First-principles data

Q: What does r2SCAN give for CoNiSi in P4/nmm, No. 129 (remark: doubtful)?
A: The volume is 11 Å³ per atom.

Q: What does rev-vdW-DF2 give for Al₃B₅N₅Sb₃ in P3m1, No. 156?
A: The volume is 12 Å³ per atom.

Task: estimate the r2SCAN result for pyrite-type SiO2 in Pa-3.
Answer: Poisson's ratio (Voigt–Reuss–Hill average) 0.219, polycrystalline longitudinal elastic wave velocity v_l 12.18 km/s, speed of sound (shear waves, polycrystal) 7.311 km/s and Debye temperature from elastic constants 1241 K
When SiO2 (amorphous) is measured, the Poisson's ratio is 0.17 (glass), the longitudinal speed of sound is 5.76 km/s, the transverse speed of sound is 3700 m/s and the Debye temperature is 495 K (from elastic constants).

Q: What does PBEsol+SOC give for D03-ordered AlFe₃ (+2% biaxial strain in the (111) plane, other dimensions held)?
A: The total magnetic moment per atom is 1.5 Bohr magnetons per atom.
When unstrained AlFe3 (Fm-3m) is measured, the saturation moment per atom is 1.3 μB.

Task: estimate the HSE06+D3 result for C6H8N10O10 in P-1 (-0.5% biaxial strain in the (001) plane).
Answer: calculated E_g 3.5 eV

Task: estimate the r2SCAN result for TaCu2Al5 in I4/mmm.
Answer: bulk modulus B_0 133 GPa

Task: estimate the PBEsol result for VFe3 in I4/mmm (remark: doubtful).
Answer: volume 11 Å³ per atom

Task: estimate the PBEsol result for RhRu7 in P-6m2 (at 10 GPa).
Answer: density of states N(E) averaged over approximately E_F ± 0.2 eV 1.363 states/eV per atom